We ran SCAN+rVV10 on Ba3Ga2O6 [I4/mmm] and found that its conduction-band effective mass is 0.37 mₑ.
When Zn2Mg2BeTe5 [R3m] (-2.4% uniaxial strain along [1-100]) is calculated with r2SCAN, the wavenumber of the lowest-lying optical phonon at the Brillouin zone centre (negative if imaginary) is 27.14 1/cm, the mean clamped-ion dielectric constant is 6.414 and the directionally averaged long-wavelength refractive index is 2.533.
When PbSn4S5 [C2/m] is calculated with LDA, the volume per atom is 23.4 Å3/atom.
We ran GW (G₀W₀@r²SCAN) on Cl [P21/c] (at 3 GPa) and found that its calculated E_g is 4.39 eV.
We ran MS0 on GaCuPdIr [F-43m] and found that its volume per atom is 13.1 Å3/atom.
We ran PBEsol on ScF3 [R-3c] and found that its stiffness matrix element C44 is 47.61 GPa, its highest phonon frequency at q = 0 for the cell used in the calculation is 637.4 1/cm, its isotropic Poisson ratio (VRH) is 0.108, its polycrystalline longitudinal sound velocity is 5.174 km s⁻¹, its polycrystalline transverse sound velocity is 3.430 km s⁻¹ and its Debye temperature from elastic constants is 441.1 K.
We ran r2SCAN on Al2Ga3InSb6 [P3m1] and found that its mass density is 5.100 g cm⁻³, its average nearest-neighbor distance is 2.679 Å, its a is 4.381 Å, its lattice parameter c is 21.71 Å and its average of the 4 shortest interatomic distances from the Sb site is 2.694 Å.
When GaInSb2 [P-4m2] (3 + 3 superlattice) is calculated with PBE0 (remark: doubtful: differences from other cells or methods may come from unequal k-meshes, smearings or other settings), the calculated E_g is 0.95 eV. In the lab, Ga0.5In0.5Sb (alloy, F-43m) shows a band gap of 0.43 eV.